Simulation summary

| Compound | Symmetry | System | Functional | Remark | Result |
|---|---|---|---|---|---|
| cubic Mn$_{7}$Ni | Im-3m, No. 229 | - | PET-OMat-S (machine-learned potential) | without LO-TO splitting | highest phonon wavenumber at q = 0 (without LO–TO splitting) 277 cm^-1 |
| Hf$_{2}$S$_{3}$Se | - | two-dimensional (2D) nanosheet | LDA | - | electron affinity χ 5.39 eV |
| monoclinic TlHCl$_{2}$ | P2$_{1}$/m, No. 11 | - | rev-vdW-DF2 | - | m$_{e}$* 0.58 m₀ |
| trigonal TiSnPtSe$_{6}$ | P3m1, No. 156 | +1% uniaxial strain along [1-100] | HSE06+D3(BJ) | doubtful | calculated lowest direct band-gap energy E$_{dir}$ 0.565 eV |
| monoclinic Mg$_{2}$AgGaTe$_{3}$Se | Cm, No. 8 | - | evGW@r2SCAN | - | calculated lowest direct band-gap energy E$_{dir}$ 2.783 eV |
| Y2Pt4ZnGa3 | P-4m2 | - | LDA | - | formation energy per atom -0.94 eV per atom |
| wolframite-type GaTaO4 | P2/c | +2% biaxial strain in the (010) plane, other dimensions held | HSE06 | doubtful: two programs disagree under PBEsol | E$_{strained}$ − E$_{unstrained}$ 13.52 meV per atom |
| Al5N3PAs | R3m | at 5 GPa | r2SCAN | - | DOS within ~0.2 eV of E$_{F}$ 0.119 states/eV per atom |
| tetragonal Cs$_{2}$Sr$_{2}$PAs | P4mm, No. 99 | -1.5% biaxial strain in the (001) plane | r2SCAN | - | volume per atom 39.6 Å^3/atom |
| rhombohedral NaLi$_{3}$Au$_{4}$Br$_{8}$ | R-3m, No. 166 | +2.4% biaxial strain in the (0001) plane | PBEsol | - | E$_{strained}$ − E$_{unstrained}$ 1.629 meV per atom; avg. in-plane stress (+ = tension) 0.411 GPa |
| trigonal Ga$_{4}$N$_{2}$PAs | P3m1, No. 156 | P3m1 order with 10% unlike pairs | GAM | - | DOS within ~0.4 eV of E$_{F}$ 0.062 states/eV per atom |
| trigonal Sn$_{2}$NbSe$_{3}$Te$_{3}$ | P3m1, No. 156 | - | HSE06 | - | calculated energy band gap 0.00 eV |
| monoclinic CuPS$_{3}$ | C2/m, No. 12 | C2/m order with 43% unlike pairs | PET-MAD-S 1.6 (machine-learned potential) | - | highest Γ-point phonon frequency of the simulation cell 560.6 cm^-1; ΔE relative to the C2/m ordered structure (57% unlike pairs) 195.8 meV per atom |
| orthorhombic Nb$_{12}$InAl$_{3}$ | Pmmm, No. 47 | -0.75% uniaxial strain along [010] | r2SCAN | - | lattice parameter along the a axis 5.215 Å; b-axis lattice constant 5.197 Å; unit-cell edge length c 10.42 Å; density ρ 7.706 g/cm3; average nearest-neighbor distance 2.621 Å; minimum distance from Nb to its nearest neighbors 2.475 Å |
| Ga4Al3P2As5 | R3m | - | PBEsol | - | harmonic average of the effective mass of holes over crystal directions 0.181 m₀ |
| tetragonal Au$_{4}$In | I4/m, No. 87 | - | PBEsol | - | elastic stiffness constant C$_{33}$ 166.8 GPa; elastic stiffness constant C$_{44}$ 37.59 GPa; Poisson's ratio from the Hill-averaged bulk and shear moduli 0.429; longitudinal wave speed c$_{L}$ in a polycrystal 3.228 km s⁻¹; S-wave velocity of the polycrystalline material 1.141 km s⁻¹; Debye temperature (elastic) 148.1 K |
| triclinic PbBiAsO$_{5}$ | P-1, No. 2 | - | r2SCAN+rVV10 | - | calculated energy band gap 3.51 eV |
| tetragonal Ca$_{3}$Al$_{2}$O$_{6}$ | I4/mmm, No. 139 | - | HSE06 | - | calculated energy band gap 4.21 eV |
| Cu2HgTiSeTe3 | Cm | - | SevenNet-0 (machine-learned potential) | without LO-TO splitting | highest phonon wavenumber at q = 0 (without LO–TO splitting) 274 cm^-1 |
| monoclinic TlSeS | P2$_{1}$/c, No. 14 | at 1.5 GPa | rev-vdW-DF2 | - | distance from S to its farthest first-shell neighbor 2.583 Å |
| orthorhombic BeSe$_{2}$ | Pnnm, No. 58 | at 2 GPa | HSE06 | - | volume per atom 17.1 Å^3/atom |
| orthorhombic Ti$_{3}$WCo$_{2}$Ge$_{3}$ | Amm2, No. 38 | - | HISS | - | volume per atom 13.9 Å^3/atom |
| V4CoNi3Si4 | Pmm2 | - | PBEsol | - | lowest optical phonon frequency at Γ (imaginary shown as negative) 94.72 cm^-1 |
| tetragonal PICl$_{6}$ | P-42$_{1}$m, No. 113 | at 8 GPa | TASK | - | median ħω of optical transitions 9.455 eV |